Simulation summary

formula  space group  system  functional  remark  mean outward shift of the defect site's first shell of neighbours [Å]  largest shift of a host atom [Å]
Al₅GaP₆  R3  neutral Al monovacancy (site 2 of 3), calculated in a cell of 48 atoms  HSE  -  -0.003  0.032
Co₃Ru₃Ta₂  P4mm  neutral Co monovacancy (next to 6 Co, 2 Ru and 4 Ta), calculated in a cell of 32 atoms  r²SCAN  -  -0.003  0.098
Ag₉BS₆  P1  neutral S monovacancy (site 6 of 6), calculated in a cell of 32 atoms  r²SCAN  -  -0.417  1.064
FeIr₂Rh  Pmm2  neutral Ir monovacancy (next to 4 Fe, 6 Ir and 2 Rh), calculated in a cell of 32 atoms  GGA-PBEsol  not the ground state  -0.035  0.048
Mg4ZnIn5  P-1  neutral In vacancy (next to 4 In, 7 Mg and 1 Zn), 30-atom cell  r²SCAN  -  -0.072  0.343
Hg₃S₇Zn₄  I4̄m2  neutral Hg-on-Zn antisite defect (site 2 of 2), calculated in a cell of 28 atoms  r²SCAN  -  0.180  0.188
AgCu₈NiPt₂  P2/m  neutral Ni-on-Pt antisite defect, calculated in a cell of 24 atoms  r²SCAN  -  -0.045  0.073
AlKS₂  C2/c  neutral S monovacancy, calculated in a cell of 32 atoms  r²SCAN  -  -0.138  0.226
BiRu2AlO6  R3  neutral Ru vacancy (site 2 of 2), 40-atom cell  r²SCAN  -  0.057  0.576
Ta2NbWS8  P-6m2  neutral Nb-on-Ta antisite, 36-atom cell  r2SCAN+D3(BJ)  -  0.008  0.009
Au₂GaSr₅  Fmmm  neutral Ga monovacancy, calculated in a cell of 32 atoms  r²SCAN  -  0.083  0.176
ZrMnFeP2  I-4m2  neutral P vacancy, 25-atom cell  GGA-PBEsol  -  -0.131  0.225
B2 InY  Pm3̄m  neutral Y-on-In antisite defect, calculated in a cell of 32 atoms  r²SCAN  -  0.114  0.206
AlIrMo₄Nb₂  Pm  neutral Al monovacancy, calculated in a cell of 32 atoms  r²SCAN  -  -0.018  0.145
ordered Sn₀.₂₅Si₀.₇₅  P1  neutral Si monovacancy (site 5 of 6), calculated in a cell of 32 atoms  r²SCAN  -  -0.602  2.249
O₁₂Sr₃Ta₄  Im3̄  neutral Sr monovacancy, calculated in a cell of 38 atoms  r²SCAN  -  0.079  0.166
In₅S₇  C2/m  neutral In monovacancy (site 3 of 3), calculated in a cell of 36 atoms  r²SCAN  -  0.118  0.350
Ag₂KO₄V  I4̄2m  neutral vanadium monovacancy, calculated in a cell of 32 atoms  r²SCAN  -  0.316  0.318
AuC₂SiTa₄  P6̄m2  neutral C monovacancy, calculated in a cell of 32 atoms  r²SCAN  -  -0.022  0.076
Al₄GaInSb₆  Pm  neutral In-on-Sb antisite defect (site 6 of 6), calculated in a cell of 48 atoms  r²SCAN  -  -0.026  0.093
Al₂As₃Ga  Pm  neutral Ga monovacancy (site 1 of 2), calculated in a cell of 24 atoms  r²SCAN  -  -0.040  0.143
Co2Ni2InSb  P-6m2  neutral In vacancy, 36-atom cell  GGA-PBEsol  not the ground state  -0.279  1.334
Al₂RhRu₃Ti₂  Pmm2  neutral Ru monovacancy (next to 2 Al and 6 Ti), calculated in a cell of 32 atoms  r²SCAN  -  -0.045  0.059
ordered Sn₀.₅Ge₀.₂₅Si₀.₂₅  Ama2  neutral Ge monovacancy, calculated in a cell of 32 atoms  r²SCAN  -  -0.491  1.990